Simulation summary

Calculations on LiBaIrH6 (space group F-43m, cubic) with DFT (PBEsol) yield an electron effective mass of 0.60 m₀. Calculations on BaAg2F8 (space group I422) with DFT (r2SCAN) (remark: doubtful) yield an electron effective mass of 4.75 m₀. With WC, we obtain for Ba2MgS2Br2 (space group I4/mmm) an electron effective mass of 0.72 m₀. With AM05, we obtain for RbLuTe2 (space group R-3m, rhombohedral) an electron effective mass of 0.42 m₀. Calculations on Rb2ZnCl4 (space group I4/mmm, tetragonal) with vdW-DF-cx yield an electron effective mass of 0.52 m₀. Calculations on BaSr2V2O8 (space group R3m, rhombohedral) with DFT (r2SCAN) yield an electron effective mass of 2.17 m₀. Calculations on ScMg3AlO6 (space group R3m, rhombohedral) with DFT (LDA) yield an electron effective mass of 0.44 m₀. With DFT (PBEsol), we obtain for Rb2Na2ThO4 (space group C2/m, monoclinic) an electron effective mass of 0.51 m₀. With DFT (r2SCAN), we obtain for GaAl2P2N (space group Imm2, orthorhombic) an electron effective mass of 0.26 m₀. Calculations on Cs5AgBr4 (space group I4/mmm, tetragonal) with r2SCAN+D4 yield an electron effective mass of 0.45 m₀. With DFT (LDA), we obtain for YTeH (space group P63/mmc, hexagonal) an electron effective mass of 0.29 m₀. With DFT (r2SCAN), we obtain for Rb2NbSeBr3Cl2 (space group Fmm2, orthorhombic) (remark: doubtful) an electron effective mass of 1.81 m₀. Calculations on IrBiTe (space group Pca21, orthorhombic) with DFT (r2SCAN) (remark: doubtful: two programs disagree under PBEsol) yield an electron effective mass of 1.96 m₀. With DFT (PBEsol), we obtain for half-Heusler NbFeBi (space group F-43m) an electron effective mass of 0.33 m₀. Calculations on Mg3Zn2O5 (space group R-3m, rhombohedral) with DFT (r2SCAN) yield an electron effective mass of 0.32 m₀. With DFT (PBEsol), we obtain for Li2LuYSe4 (space group P2/m, monoclinic) (remark: doubtful) an electron effective mass of 0.39 m₀. Calculations on SrSi4O9 (space group C2, monoclinic) with DFT (PBEsol) yield an electron effective mass of 0.51 m₀. With hybrid DFT (HSE06), we obtain for Zr3Pd4BiAs3 (space group I222, orthorhombic) an electron effective mass of 0.39 m₀. Calculations on RbLiS (space group P4/nmm, tetragonal) with DFT (LDA) yield an electron effective mass of 0.31 m₀. With hybrid DFT (HSE06), we obtain for PbSnZn2Te4 (space group I-4) an electron effective mass of 0.43 m₀. Calculations on Cd2Pb2SeTe3 (space group P3m1, trigonal) with DFT (r2SCAN) (remark: doubtful) yield an electron effective mass of 0.57 m₀. With TASK, we obtain for Mg2Cd2Zn2Te5S (space group C2, monoclinic) an electron effective mass of 0.20 m₀. Calculations on AgLiHgSiTe4 (space group I-4) with DFT (PBEsol) yield an electron effective mass of 0.08 m₀. Calculations on KNaI2Cl4 (space group P-1, triclinic) with r2SCAN+D4 yield an electron effective mass of 0.97 m₀.